{"compound": "Ga2AlBN4", "space_group": "P3m1", "method": "PET-OMat-S (machine-learned potential)", "B_0 [GPa]": 199}